DFT results

HISS run on interstitial O in amorphous InGaZnO4, at a site where it rests at charge 0 as a peroxide ion, with O bonded to Ga at 1.98 Å, Zn at 2.23 Å, In at 2.25 Å, and O bonded to Ga at 1.97 Å, Zn at 2.43 Å (remark: a learned potential made the glass; not checked against measurements, and a related check on crystals missed; a single hole may be bound too weakly; one site in one model) finished: transition level below conduction band (0/-1) = 1.63 eV, transition level below conduction band (-1/-2) = 1.96 eV, transition level above valence band (0/-1) = 1.76 eV, transition level above valence band (-1/-2) = 1.43 eV